With hybrid DFT (HSE06), we obtain for La on Hf's site next to interstitial H in HfSiO4 (I41/amd) (charge -1, spin 1/2, about C1 symmetry) (remark: this charge is never the stable one) a N↑ − N↓ summed over all H atoms of 0.60 electrons, a N↑ − N↓ summed over all Hf atoms of 0.02 electrons, a N↑ − N↓ summed over all La atoms of 0.00 electrons, a N↑ − N↓ summed over all O atoms of 0.38 electrons and a N↑ − N↓ summed over all Si atoms of 0.00 electrons.